Computed values

Calculations on interstitial beryllium diffusion in GaAs (path: the lowest for long-range travel, charge +2) with DFT-r2SCAN (remark: this method missed its lab check) yield a migration volume (positive if pressure raises the barrier) of -0.7 Å³, a dE_m/dε for in-plane biaxial strain, (001) plane (ε > 0 in tension, min. over orientations) of -3 meV/%, a maximum ∂Em/∂ε_biax over orientations, (001) plane, tensile strain positive of 7 meV/%, a smallest signed change in migration barrier per unit tensile strain over all orientations, uniaxial stress along [110] of -18 meV/% and a maximum strain derivative of the migration barrier over orientations, uniaxial stress along [110] (tensile strain positive) of 17 meV/%. Calculations on interstitial tantalum diffusion in alpha-Al2O3 (R-3c) (path: the lowest for long-range travel along one line, charge +2) with DFT-r2SCAN (remark: a rival form or path lies close; not checked against measurements) yield a migration volume (positive if pressure raises the barrier) of 1.7 Å³. Calculations on diffusion of indium-site hafnium via indium vacancies in InP (path: the lowest for long-range travel, charge -2) with DFT-HSE06 (remark: the same calculation in r2SCAN missed its lab check) yield a migration volume (positive if pressure raises the barrier) of 0.7 Å³, a dE_m/dε for in-plane biaxial strain, (001) plane (ε > 0 in tension, min. over orientations) of -56 meV/%, a maximum ∂Em/∂ε_biax over orientations, (001) plane, tensile strain positive of 73 meV/%, a smallest signed change in migration barrier per unit tensile strain over all orientations, uniaxial stress along [110] of -32 meV/% and a maximum strain derivative of the migration barrier over orientations, uniaxial stress along [110] (tensile strain positive) of 56 meV/%. Calculations on interstitial molybdenum diffusion in hexagonal GeO2 (path: the lowest for long-range travel along one line, charge +2) with DFT-PBEsol (remark: a rival form or path lies close; not checked against measurements) yield a migration volume (positive if pressure raises the barrier) of -5.8 Å³. Calculations on diffusion of scandium-site iron via scandium vacancies in cubic Sc2O3 (path: the lowest for long-range travel, charge -3) with DFT-HSE06 (remark: a rival form or path lies close; not checked against measurements) yield a migration volume (positive if pressure raises the barrier) of -1.5 Å³. Calculations on diffusion of tungsten-site manganese via tungsten vacancies in W (path: the lowest for long-range travel) with RPBE (remark: the same calculation in PBEsol missed its lab check) yield a migration volume (positive if pressure raises the barrier) of -0.3 Å³, a dE_m/dε for in-plane biaxial strain, (110) plane (ε > 0 in tension, min. over orientations) of -50 meV/%, a maximum ∂Em/∂ε_biax over orientations, (110) plane, tensile strain positive of 59 meV/%, a smallest signed change in migration barrier per unit tensile strain over all orientations, uniaxial stress along [100] of -2 meV/% and a maximum strain derivative of the migration barrier over orientations, uniaxial stress along [100] (tensile strain positive) of 5 meV/%. Calculations on diffusion of zirconium-site silver via zirconium vacancies in rock-salt ZrN (path: the lowest for long-range travel) with DFT-PBEsol (remark: a rival form or path lies close; not checked against measurements) yield a migration volume (positive if pressure raises the barrier) of 6.8 Å³, a dE_m/dε for in-plane biaxial strain, (001) plane (ε > 0 in tension, min. over orientations) of -202 meV/%, a maximum ∂Em/∂ε_biax over orientations, (001) plane, tensile strain positive of -172 meV/%, a smallest signed change in migration barrier per unit tensile strain over all orientations, uniaxial stress along [100] of -89 meV/% and a maximum strain derivative of the migration barrier over orientations, uniaxial stress along [100] (tensile strain positive) of -64 meV/%. With DFT-r2SCAN, we obtain for interstitial boron diffusion in ZrSiO4 (I4_1/amd) (path: the lowest for long-range travel, charge -1) (remark: a rival form or path lies close; not checked against measurements) a migration volume (positive if pressure raises the barrier) of -3.8 Å³, a dE_m/dε for in-plane biaxial strain, (001) plane (ε > 0 in tension) of 64 meV/%, a smallest signed change in migration barrier per unit tensile strain over all orientations, uniaxial stress along [100] of 7 meV/% and a maximum strain derivative of the migration barrier over orientations, uniaxial stress along [100] (tensile strain positive) of 54 meV/%. Calculations on interstitial tin diffusion in c-BN (path: the lowest for long-range travel, charge +2) with DFT-PBEsol (remark: a rival form or path lies close; not checked against measurements) yield a migration volume (positive if pressure raises the barrier) of 1.7 Å³, a dE_m/dε for in-plane biaxial strain, (001) plane (ε > 0 in tension, min. over orientations) of -151 meV/%, a maximum ∂Em/∂ε_biax over orientations, (001) plane, tensile strain positive of -12 meV/%, a smallest signed change in migration barrier per unit tensile strain over all orientations, uniaxial stress along [110] of -374 meV/% and a maximum strain derivative of the migration barrier over orientations, uniaxial stress along [110] (tensile strain positive) of 351 meV/%. Calculations on S migration by the vacancy mechanism in wurtzite ZnO (P63mc) (path: the lowest for long-range travel within one plane, on O's site, paired with a vacancy of O, charge +2) with DFT-PBEsol (remark: a rival form or path lies close; not checked against measurements) yield a migration volume (positive if pressure raises the barrier) of -5.1 Å³, a dE_m/dε for in-plane biaxial strain, (001) plane (ε > 0 in tension) of 74 meV/%, a smallest signed change in migration barrier per unit tensile strain over all orientations, uniaxial stress along [100] of -18 meV/% and a maximum strain derivative of the migration barrier over orientations, uniaxial stress along [100] (tensile strain positive) of 82 meV/%. With RPBE, we obtain for diffusion of titanium-site tantalum via titanium vacancies in alpha-Ti (P6_3/mmc) (path: the lowest for long-range travel) (remark: a rival form or path lies close; the same calculation in PBEsol missed its lab check) a migration volume (positive if pressure raises the barrier) of -2.5 Å³, a dE_m/dε for in-plane biaxial strain, (001) plane (ε > 0 in tension) of 26 meV/%, a smallest signed change in migration barrier per unit tensile strain over all orientations, uniaxial stress along [100] of -9 meV/% and a maximum strain derivative of the migration barrier over orientations, uniaxial stress along [100] (tensile strain positive) of 41 meV/%.